Simulation summary

In2Ga2SeTe3 (P3m1) | rVV10 | a-axis lattice constant 4.211 Å | lattice constant c 17.12 Å
tetragonal ordered PdIn0.75Al0.25 (P4/mmm, no. 123), Mg substituting for In (next to 1 Al, 5 In and 8 Pd), 1/12 substitution | r²SCAN | a-axis lattice constant 3.142 Å | lattice constant c 13.40 Å | mean dopant–neighbour distance over the 14 closest atoms 2.988 Å | per-atom volume change ΔV/V_0 -0.607 %
tetragonal Sn2AgLa5 (I4/mmm, no. 139), Li substituting for Ag, 1/4 substitution | r²SCAN | a-axis lattice constant 7.272 Å | lattice constant c 9.304 Å | mean dopant–neighbour distance over the 12 closest atoms 3.549 Å | per-atom volume change ΔV/V_0 0.419 %
KGaCr2O8 (C2/m) | r²SCAN | a-axis lattice constant 8.527 Å | b 5.441 Å | lattice constant c 7.676 Å